When ferroelectric LiTaO3 [R3c] is calculated with B3LYP, the theoretical widest band gap in the vicinity of the Fermi level is 5.733 eV and the theoretical energy gap between occupied and unoccupied states is 5.733 eV. Measurements on it find a band gap of 4.7 eV.
We ran DD-r2SCANH on Ba2Bi2O2Te3 [C2/m, no. 12] and found that its theoretical widest band gap in the vicinity of the Fermi level is 1.871 eV and its theoretical energy gap between occupied and unoccupied states is 1.871 eV.